formula, system, functional, remark, result
"free-standing HfO2 slab (parent phase: cubic Fm-3m, orientation: (111), cation layers: 5)", "in-plane lattice relaxed, with areas as cut, bare, held to its symmetry", r2SCAN+rVV10, not checked against measurements; keeps its phase only while its symmetry is held, "average net cation charge from Bader analysis in cation layer 1 from the surface, mean of both surfaces 2.68 e; average net cation charge from Bader analysis in cation layer 2 from the surface, mean of both surfaces 2.69 e; average net cation charge from Bader analysis in cation layer 3 from the surface, mean of both surfaces 2.70 e"
"freestanding (001)-oriented Hf0.5Zr0.5O2 thin film 6 cation layers thick, cut from the ferroelectric orthorhombic Pca2_1 phase", "polar axis c, Hf and Zr in alternate planes, with 1 × (F⁻ added on the positive face and O replaced by F on the negative face) per 26 Å² cell", r2SCAN+rVV10, not checked against measurements, ⟨q_Bader⟩ of cations in cation layer 1 (numbered from the surface that P points to) 2.64 e; ⟨q_Bader⟩ of cations in cation layer 2 (numbered from the surface that P points to) 2.67 e; ⟨q_Bader⟩ of cations in cation layer 3 (numbered from the surface that P points to) 2.67 e; ⟨q_Bader⟩ of cations in cation layer 4 (numbered from the surface that P points to) 2.67 e; ⟨q_Bader⟩ of cations in cation layer 5 (numbered from the surface that P points to) 2.67 e; ⟨q_Bader⟩ of cations in cation layer 6 (numbered from the surface that P points to) 2.64 e
a free-standing (001) film of 6 cation layers cut from tetragonal (P42/nmc) ZrO2, "indexed on a 3.6 × 3.6 × 5.2 Å cell, with 1 NH3 taken up on each face per 26 Å² cell", r2SCAN+rVV10, "not checked against measurements; the film left that phase as it relaxed, and what it became depends on the search; sensitive to the arrangement of H", average cation Bader charge in cation layer 1 (counted from the surface with the higher vacuum level) 2.62 e; average cation Bader charge in cation layer 2 (counted from the surface with the higher vacuum level) 2.68 e; average cation Bader charge in cation layer 3 (counted from the surface with the higher vacuum level) 2.68 e; average cation Bader charge in cation layer 4 (counted from the surface with the higher vacuum level) 2.68 e; average cation Bader charge in cation layer 5 (counted from the surface with the higher vacuum level) 2.67 e; average cation Bader charge in cation layer 6 (counted from the surface with the higher vacuum level) 2.63 e